We ran SCAN on MgNi2Ga (space group P4/mmm, No. 123) and found that its near-Fermi-level density of states (DOS, window half-width ≈ 0.2 eV) is 0.550 states/eV per atom and its average band velocity magnitude at E_F is 4.658 10⁵ m/s.
We ran vdW-DF-C09 on LuCoIn5 (space group P4/mmm, No. 123) and found that its near-Fermi-level density of states (DOS, window half-width ≈ 0.2 eV) is 0.367 states/eV per atom.
When Zr6IrPd (space group I4/mmm) is calculated with DFT (PBEsol), the near-Fermi-level density of states (DOS, window half-width ≈ 0.2 eV) is 0.886 states/eV per atom, the G_VRH is 52.33 GPa, the Hill-averaged Young's modulus is 138.2 GPa, the elastic tensor component C11 is 196.1 GPa, the elastic tensor component C12 is 103.2 GPa and the elastic tensor component C13 is 102.9 GPa.
We ran HSE06 hybrid DFT on VS (space group Pnma) (+1% biaxial strain in the (001) plane, other dimensions held) and found that its near-Fermi-level density of states (DOS, window half-width ≈ 0.2 eV) is 0.356 states/eV per atom, its strain energy is 2.502 meV per atom and its average in-plane stress (σ_xx + σ_yy)/2 (tensile > 0) is 2.859 GPa.
We ran WC on RhNiZn2 (space group P4/mmm) and found that its near-Fermi-level density of states (DOS, window half-width ≈ 0.2 eV) is 0.344 states/eV per atom and its average band velocity magnitude at E_F is 5.290 10⁵ m/s.
When TiW2C2 (space group Immm, No. 71) is calculated with optB86b-vdW, the near-Fermi-level density of states (DOS, window half-width ≈ 0.2 eV) is 0.418 states/eV per atom.
We ran AM05 on TiRuW2N4 (space group Amm2) and found that its near-Fermi-level density of states (DOS, window half-width ≈ 0.2 eV) is 0.458 states/eV per atom.
When CrSnO2 (space group P6_3/mmc, No. 194) (ε_biax = +1.5% in the (11-20) plane) is calculated with r2SCAN meta-GGA, the near-Fermi-level density of states (DOS, window half-width ≈ 0.2 eV) is 0.100 states/eV per atom, the spin polarization near the Fermi level is 5.31 %, the maximum spin magnetic moment on a single atom is 2.635 μB, the strain energy is 4.991 meV per atom and the average in-plane stress (σ_xx + σ_yy)/2 (tensile > 0) is 4.159 GPa.
We ran r2SCAN+SOC on ZrIr2Zn (space group P4/mmm, No. 123) (ε_biax = +0.75% in the (110) plane) and found that its near-Fermi-level density of states (DOS, window half-width ≈ 0.2 eV) is 0.220 states/eV per atom, its average band velocity magnitude at E_F is 5.472 10⁵ m/s, its strain energy is 2.147 meV per atom and its average in-plane stress (σ_xx + σ_yy)/2 (tensile > 0) is 3.009 GPa.
We ran WC on MgYAu2Hg2 (space group P-3m1) (on the lattice of MgYAu2Zn2) and found that its near-Fermi-level density of states (DOS, window half-width ≈ 0.2 eV) is 0.416 states/eV per atom.
We ran HSE06 hybrid DFT on AgNi2Ga (space group P4/mmm) (on the lattice of PdNi2Ga) (remark: doubtful: it relaxed to a cell whose proportions differ from the given one's by over 8%) and found that its near-Fermi-level density of states (DOS, window half-width ≈ 0.2 eV) is 0.334 states/eV per atom, its spin polarization near the Fermi level is -19.33 % and its maximum spin magnetic moment on a single atom is 0.285 μB.
We ran DFT (PBEsol) on Ti3Au (space group I4/mmm) (on the lattice of Ti3Cu) and found that its near-Fermi-level density of states (DOS, window half-width ≈ 0.2 eV) is 1.308 states/eV per atom, its orientationally averaged unscreened plasma frequency is 4.042 eV, its ħω_p,ab is 4.470 eV, its ω_p ∥ c is 3.006 eV, its bulk resistivity × MFP, directional mean is 8.983 10⁻¹⁶ Ω m² and its resistivity–mean free path product in the basal plane is 7.682 10⁻¹⁶ Ω m².
We ran mBEEF on NbAs (space group P-6m2, No. 187) and found that its near-Fermi-level density of states (DOS, window half-width ≈ 0.2 eV) is 0.193 states/eV per atom, its average band velocity magnitude at E_F is 3.530 10⁵ m/s, its orientationally averaged unscreened plasma frequency is 2.053 eV, its ħω_p,ab is 1.719 eV, its ω_p ∥ c is 2.595 eV and its bulk resistivity × MFP, directional mean is 50.29 10⁻¹⁶ Ω m².
We ran HSE06 hybrid DFT on NbPtGe (space group P63mc) (on the lattice of ZrPtGe) and found that its near-Fermi-level density of states (DOS, window half-width ≈ 0.2 eV) is 0.943 states/eV per atom.
We ran r2SCAN meta-GGA on Zr2TiIr2In3 (space group Amm2, No. 38) (remark: doubtful) and found that its near-Fermi-level density of states (DOS, window half-width ≈ 0.2 eV) is 0.292 states/eV per atom.
When SrMgAg5 (space group I-4m2, No. 119) (+1.5% axial strain along [001] at fixed cross-section) is calculated with mBEEF, the near-Fermi-level density of states (DOS, window half-width ≈ 0.2 eV) is 0.368 states/eV per atom.